First-principles data

- baddeleyite-type HfO$_{2}$, F$_{O}$-Nb$_{Hf}$, charge 0, spin 1, on the O site with 3 Hf at a mean 2.08 Å, about C1 symmetry, nucleus: Hf with 7 O at 2.04 to 2.26 Å, 3.33 Å from the atom with the most spin: r2SCAN on HSE06 geometries (remark: hardly checked against measurements for such a metal; the isotropic part lacks core polarization) isotropic hyperfine coupling constant of ¹⁷⁷Hf 2.85 MHz, axial part (A∥ − A$_{iso}$)/2 of the ¹⁷⁷Hf hyperfine tensor -0.08 MHz